First-principles data

According to DFT-r2SCAN, MgHf2Al3 (P63/mmc) has a states at the Fermi level of 0.50 per eV per atom.
At the r²SCAN+rVV10 level, HgCdTe2 (R3m) shows an electron mass (in the ab plane) of 0.027 m_e and an electron mass (along c) of 0.032 m_e.